We ran DFT (r2SCAN) on a Ni atom occupying an Au lattice site (10-fold site) in MgAu₅As (No. 123) (1 of 20 replaced) and found that its lattice parameter along the a axis is 4.101 angstrom, its c-axis lattice parameter is 7.619 angstrom, its avg. dopant–NN distance (10 neighbors) is 2.723 angstrom and its atomic volume change ΔΩ/Ω0 is -1.520 %.
When B substituting for C (site 5 of 6) in Ta2TiSi3C6 (P3m1) (1 in 18) is calculated with DFT (r2SCAN), the lattice parameter along the a axis is 3.233 angstrom, the c-axis lattice parameter is 16.15 angstrom, the avg. dopant–NN distance (4 neighbors) is 2.044 angstrom and the atomic volume change ΔΩ/Ω0 is 0.975 %.
When a Pb atom occupying a Ta lattice site in Ta₃Sn (No. 223) (1 of 24 replaced) is calculated with DFT (r2SCAN), the lattice parameter along the a axis is 5.317 angstrom, the avg. dopant–NN distance (14 neighbors) is 3.169 angstrom and the atomic volume change ΔΩ/Ω0 is 1.362 %.
We ran DFT (r2SCAN) on a Ru atom occupying an Al lattice site in chalcopyrite CuAlSe₂ (1 of 10 replaced) and found that its lattice parameter along the a axis is 5.562 angstrom, its c-axis lattice parameter is 11.15 angstrom, its avg. dopant–NN distance (4 neighbors) is 2.413 angstrom and its atomic volume change ΔΩ/Ω0 is -0.185 %.
We ran DFT (r2SCAN) on Ti₂W (No. 11) and found that its lattice parameter along the a axis is 2.783 angstrom, its lattice parameter b is 4.504 angstrom, its c-axis lattice parameter is 7.949 angstrom, its mass per unit volume is 9.351 g/cm3, its average nearest-neighbor distance ⟨dNN⟩ is 2.693 angstrom and its β angle of the conventional unit cell is 94.78 °.
When an As atom occupying a S lattice site (site 4 of 4) in WVS₂Se₂ (No. 1) (1 of 8 replaced) is calculated with r2SCAN+D3(BJ), the lattice parameter along the a axis is 3.241 angstrom, the lattice parameter b is 5.626 angstrom, the c-axis lattice parameter is 12.80 angstrom, the avg. dopant–NN distance (3 neighbors) is 2.521 angstrom and the atomic volume change ΔΩ/Ω0 is 0.466 %.
We ran HSE06+D3 on GaSF (No. 156) and found that its lattice parameter along the a axis is 3.643 angstrom, its c-axis lattice parameter is 5.093 angstrom, its mass per unit volume is 3.427 g/cm3, its average nearest-neighbor distance ⟨dNN⟩ is 1.937 angstrom and its mean Ga NN distance is 1.759 angstrom.
We ran DFT (r2SCAN) on AlB4P3As2 (R3m) and found that its lattice parameter along the a axis is 3.394 angstrom and its c-axis lattice parameter is 42.42 angstrom.
When V₉Mo₂ (No. 12) is calculated with DFT (r2SCAN), the lattice parameter along the a axis is 12.45 angstrom, the lattice parameter b is 4.294 angstrom, the c-axis lattice parameter is 6.477 angstrom and the β angle of the conventional unit cell is 119.9 °.
We ran DFT (PBEsol) on a (101) thin film of PtIn₂ (~11 Å thick) and found that its lattice parameter along the a axis is 6.607 angstrom, its lattice parameter b is 8.606 angstrom, its average nearest-neighbor distance ⟨dNN⟩ is 2.746 angstrom and its z_max − z_min of the atomic positions is 9.267 angstrom.
We ran r2SCAN+D3(BJ) on LaCu₂Bi₂S₂O₄ (No. 12) and found that its lattice parameter along the a axis is 5.537 angstrom, its lattice parameter b is 5.537 angstrom and its c-axis lattice parameter is 12.15 angstrom.
When ordered InP₀.₅As₀.₂₅Sb₀.₂₅ (No. 121) is calculated with DFT (r2SCAN), the lattice parameter along the a axis is 6.121 angstrom and the c-axis lattice parameter is 12.22 angstrom.
We ran DFT (PBEsol) on Ru substituting for Pd in PdSe2 (Pbca) (1 in 8) and found that its lattice parameter along the a axis is 6.124 angstrom, its lattice parameter b is 6.121 angstrom, its c-axis lattice parameter is 6.122 angstrom, its avg. dopant–NN distance (6 neighbors) is 2.470 angstrom and its atomic volume change ΔΩ/Ω0 is -0.862 %.
When Sc₃InAl₂N₆ (No. 12) is calculated with DFT (r2SCAN), the lattice parameter along the a axis is 13.46 angstrom, the lattice parameter b is 3.124 angstrom and the c-axis lattice parameter is 6.200 angstrom.
When an As atom occupying a Si lattice site in Sc₃PdAl₃Si₂ (No. 157) (1 of 6 replaced) is calculated with DFT (r2SCAN), the lattice parameter along the a axis is 6.634 angstrom, the c-axis lattice parameter is 4.045 angstrom, the avg. dopant–NN distance (9 neighbors) is 2.784 angstrom and the atomic volume change ΔΩ/Ω0 is 0.381 %.
When a Sb atom occupying a Se lattice site (next to 2 Bi, 1 La and 3 Li) in Li₂LaBiSe₄ (No. 10) (1 of 16 replaced) is calculated with DFT (r2SCAN), the lattice parameter along the a axis is 7.172 angstrom, the lattice parameter b is 4.206 angstrom, the c-axis lattice parameter is 7.446 angstrom, the avg. dopant–NN distance (6 neighbors) is 3.129 angstrom and the atomic volume change ΔΩ/Ω0 is 2.152 %.